DFT results

Compound, Space group, Theory, Result
RhOF, P42/m, r²SCAN, theoretical minimum direct energy gap 0.43 eV
Lu3AgAu2Al3, P-62m, r²SCAN, density ρ 10.27 g/cc; energy above the convex hull of competing phases 5 meV/atom; E_coh 4.42 eV atom⁻¹; D(EF) 0.51 per eV per atom